Calculated properties

Q: What does harmonic transition-state theory on r2SCAN+rVV10//rev-vdW-DF2 give for the reaction SiCl₄* → SiCl₃* + Cl* on Co/Si-terminated CoSi(100) precovered with 6.8 Cl per nm² (in-plane cell area 1.17 nm²) (remark: the same calculation in rev-vdW-DF2 missed its lab check on clean surfaces' barriers; the surface itself rearranges; the layer rearranges into a higher form than its reference, and a lower one may exist; DFT didn't follow the whole path; the slab's lower magnetic state isn't used; may be too fast, as any rise to the separated fragments isn't counted)?
A: The log10 k_fwd (s⁻¹) at 200 °C is -8.4, the log10 k_fwd (s⁻¹) at 300 °C is -5.0, the log10 k_fwd (s⁻¹) at 400 °C is -2.6 and the log10(reaction probability per collision from the gas) at 300 °C, site blocking by the layer ignored is -17.6.

Task: estimate the ωB97X-D3(BJ) result for gaseous TeH(OtBu) (name: (tert-butoxo)hydridotellurium).
Answer: zero point energy (ZPE) 3.624 eV

Q: What does ωB97M-V/SMD//B3LYP-D4 give for the splitting of the silicon model compound SiH₂(SiH₃)-SiH₃ at the Si-Si bond by the HF₂⁻ anion in water (associative path, 1 extra explicit water, 1 M etchant) (remark: this method missed its lab check; with so few waters the separated reactants lie too high, so the etchant seems too reactive)?
A: The reactant complex (RC) electronic energy relative to infinitely separated reactants is -13.2 kJ mol⁻¹, the ΔE‡_el (separated reactants → TS1, Si-F bond formation) is 13.4 kJ mol⁻¹, the E_el(adduct intermediate) − E_el(separated reactants) is 8.3 kJ mol⁻¹, the second-TS electronic energy referenced to the separated reactants, Si-Si breaks with 2 H transferred is 75.5 kJ mol⁻¹ and the ΔE_el(separated reactants → product complex) is -119.7 kJ mol⁻¹.

Task: estimate the HSE06 on r2SCAN geometries result for an O atom (bonded to 2 In, 1 Ga and 1 Zn at 1.93 to 2.20 Å) in amorphous indium gallium zinc oxide with an atomic ratio of In:Ga:Zn = 1:3:2 (defect-free, melt-quenched sample 8) (remark: such values missed their lab check; a learned potential made the glass).
Answer: ¹⁷O NMR quadrupolar coupling parameter C_Q 2.81 MHz

Task: estimate the r2SCAN with HSE06 band edges + a polaron self-interaction correction result for Li in an interstitial position (Liᵢ) in ZrHfO₄ (space group No. 4) (ordered phase of the alloy, optimal growth conditions for incorporation, Li chemical potential -0.61 eV relative to its elemental reference) (remark: a lower state may be missing; not checked against measurements).
Answer: defect formation energy at the valence band maximum (q = 0) 2.05 eV

Q: What does r2SCAN+rVV10 on rescaled r2SCAN geometries give for bromine trapped by the ruthenium vacancy in AlRu (space group No. 221) (Br with 8 Al and 6 Ru neighbors, including Ru vacancy formation, chemical potentials from gaseous Br₂ for Br and the pure element for Ru) (remark: not checked against measurements)?
A: The solution energy E_sol excluding zero-point energy is 3.36 eV and the impurity solution energy after r2SCAN zero-point correction is 3.37 eV.

Task: estimate the BEEF-vdW on rev-vdW-DF2 geometries result for an ordered monolayer of the sulfonic acid C12H26O3S (R-SO3H → RSO3* + ½ H2, R = dodecyl) on bare Ag(111) substrate (remark: this kind of calculation missed its lab check).
Answer: surface density that minimises the energy per adsorbed molecule (3.47, 3.97 and 4.63 compared) 3.97 molecules/nm²

Task: estimate the rev-vdW-DF2 result for H* elimination from adsorbed Ni(iPr-amd)2 to give Ni(CH₃CH(CH₂)NC(CH₃)NCH(CH₃)CH₃)(iPr-amd)* on Al/Ni-terminated NiAl(110) precovered with 2.4 CH₃/nm² (1.64 nm² cell, iPr-amd: N,N'-diisopropylacetamidinate) (remark: this method missed its lab check on clean surfaces' barriers; the clean surface was searched harder than the layer; DFT didn't follow the whole path; it binds differently on the clean surface).
Answer: transition-state energy relative to that on the clean surface, both referenced to the gas phase -0.29 eV

Q: What does HSE06-D3(BJ) on r2SCAN+rVV10 geometries give for one HF molecule on free-standing monolayer 1H-MoS₂ with two S vacancies, one in each face at the closest possible separation (remark: r2SCAN+rVV10 missed its lab check on the few such cases measured; the molecule can also react with the sheet)?
A: The physisorption energy E_phys (negative if exothermic) is -0.217 eV.

Task: estimate the PBE0-D3(BJ)/SMD//B3LYP-D4 result for the aqueous cleavage of the Hf-O bond of Hf(OH)3-OHf(OH)3 (a cluster model of HfO2) by HF (no further explicit waters, etchant at 1 mol/L, a path on which the metal first binds the new group) (remark: this method missed its lab check; in ωB97M-V/SMD it lies below a neighboring minimum, so is no barrier from that side; includes the metal's uptake of water; the metal may hold too few waters; forms with a further bridge, which can be much lower, were left out).
Answer: ΔG(TS3, Hf–O cleavage) vs. separated reactants at 25 °C -22.5 kJ mol⁻¹

Q: What does DD-RSH-CAM give for Na on the Ga site (NaGa) in Al₃GaP₄ (space group No. 215) (chemically ordered alloy)?
A: The minimum Na–P interatomic distance in charge state -2 is 2.58 Å and the off-center displacement of Na (charge state -2) is 0.02 Å.

Q: What does transition-state theory on HSE06-D3(BJ)//r2SCAN+rVV10 give for the ligand transfer Cl* + Hacac → acac* + HCl, which hands acac to the added Co atom (originally bonded to 4 Cl) on CoCl2(10-14) with one added CoCl2 unit (1.49 nm² cell) (remark: r2SCAN+rVV10 missed its lab check on barriers; a higher saddle may lie on the way)?
A: The base-10 logarithm of the forward rate constant in s⁻¹ at 150 °C, with the adsorbed state as the initial state is 4.8, the base-10 logarithm of the forward rate constant in s⁻¹ at 250 °C, with the adsorbed state as the initial state is 6.2 and the base-10 logarithm of the forward rate constant in s⁻¹ at 350 °C, with the adsorbed state as the initial state is 7.2.

Q: What does r2SCAN give for RuO₂ (space group No. 136) (rutile structure, uniaxial tensile stress along [001])?
A: The true tensile stress at 1% strain is 4.45 GPa, the true tensile stress at 2.5% strain is 11.1 GPa, the true tensile stress at 5% strain is 21.9 GPa, the true tensile stress at 7.5% strain is 31.8 GPa, the true tensile stress at 10% strain is 40.4 GPa and the true tensile stress at 12.5% strain is 47.3 GPa.

Task: estimate the LAK on r2SCAN geometries result for a Ga atom (bonded to 4 O; 3.57 Å from the defect) at an O vacancy holding two H (charge +2; as one H on metal and a hydroxyl; the missing O was bonded to 2 In and 2 Ga; nearest metals Ga at 1.7 Å, In at 2.3 Å, In at 2.4 Å, Ga at 2.6 Å and In at 3.5 Å) in amorphous indium gallium zinc oxide with an atomic ratio of In:Ga:Zn = 3:2:1 (remark: such values missed their lab check; a learned potential made the glass).
Answer: ⁷¹Ga quadrupole coupling C_Q (eQV_zz/h) 17.4 MHz

Task: estimate the PBEsol on HSE06 geometries result for the Mg-C pair (MgAl–CN) in AlN (charge +1, spin 1/2, about C1 symmetry, nucleus: Mg with 3 N at 1.99 to 2.05 Å and 1 C at 2.37 Å, part of the defect, 2.37 Å from the atom with the most spin) (remark: this charge is never the stable one).
Answer: ²⁵Mg quadrupolar coupling constant C_Q 14.9 MHz and atomic spin population (Voronoi partitioning) 0.041 electrons

Q: What does BEEF-vdW on rescaled rev-vdW-DF2 geometries give for inward diffusion of S at the Si/Ti-terminated TiSi(210) surface (axes b < c < a, 1.0 S atoms/nm², from its most stable site on the surface to that up to 2.15 Å deep) (remark: not checked against measurements; the saddle leads to a state with a displaced host atom)?
A: The effective barrier for the overall process, ZPE not included is 4.08 eV.

Q: What does rev-vdW-DF2 give for niobium ad-atom on a single freestanding sheet of 2H-phase WS₂ (remark: such values missed their lab check)?
A: The transition level ε(2+/+) measured from the VBM is -0.45 eV, the transition level ε(2+/+) measured down from the CBM is 2.31 eV and the (+2/+1) transition level referenced to vacuum is -6.37 eV.

Task: estimate the PBEsol on rescaled r2SCAN geometries result for one additional H atom incorporated in an amorphous Ta₄N matrix (ensemble average over cells, no zero-point contribution) (remark: not checked against measurements; a learned potential made the glass).
Answer: solution energy per atom at the most stable site relative to H₂ gas -0.66 eV

Q: What does PBEsol give for the band of the scissor of NH2 bonded to two Ir (2 modes per cell) at the reacting site after the step N2H4 → NH2* + NH2* (N2H4 dissociates at its N-N bond) on adsorbate-free Ir(111) (in-plane cell area of 1.0 nm²) (remark: not checked against measurements; the product may have lower forms)?
A: The IR intensity per cell from the dynamic dipole normal to the surface is 66 km/mol.

Q: What does r2SCAN+rVV10 give for the reaction HCl(g) → Cl(surface) + 1/2 H2(g) on ZrN(100) + 2.4 Cl/nm² (adsorbed on the bare surface) (surface area of 0.84 nm² per cell) (remark: not checked against measurements)?
A: The average reaction energy from zero to this coverage is -2.48 eV.

Task: estimate the r2SCAN ΔSCF on r2SCAN+rVV10 geometries result for an O atom (in a molecule with no bond to the surface; bonded to H and C; donating an H bond to O) of intact adsorbed 2,2,6,6-tetramethyl-3,5-heptanedione (enol) on α-cristobalite SiO₂(101) surface with 2.4 OSi(CH3)3 and 2.4 OH groups per nm² (surface coverage 0.61 nm⁻²) (remark: its lab check passed, but had no case like this; one of several forms of this termination).
Answer: binding energy E_b of the oxygen 1s level with respect to the vacuum level of the surface without adsorbates (calibrated to one measured line) 538.30 eV, oxygen 1s core-electron binding energy shift (ΔCEBE) from the same level in the substrate 1.04 eV, O 1s XPS shift due to initial-state effects, measured from the substrate's own peak 1.30 eV and final-state contribution to the O 1s core-level shift relative to the substrate peak -0.26 eV

Q: What does r2SCAN give for the F-Be pair (Fᵢ–Be(Ga)) in GaN (charge -1, Cs symmetry, local vibrational mode: the 6th highest of 7, in a phonon gap)?
A: The angle of the mode eigenvector to the crystallographic c axis at the defect's beryllium atom is 89 °.

Task: estimate the RPBE//rev-vdW-DF2 result for atomic I adsorbed on Si-terminated C54-TiSi2(111) precovered with 6.6 I per nm² (1.36 nm² cell) (remark: the same calculation in rev-vdW-DF2 missed its lab check on clean surfaces; the surface itself rearranges).
Answer: adsorption energy E_ads (negative = bound) -0.77 eV and weakening of adsorption relative to the clean surface (positive if weaker) 1.20 eV

Task: estimate the HISS result for interstitial H near the interface of amorphous HfO2 on amorphous SiO2 (1.8 Å into the amorphous HfO2 from interface 1, bonded to 1 O at charge +1, bonded to 2 Hf at charge -1, Fermi level at the VBM of amorphous HfO2, against H2 molecules) (remark: one site in one model; its depth differs with its charge; not checked against measurements).
Answer: ΔH_f (q = +1) -3.80 eV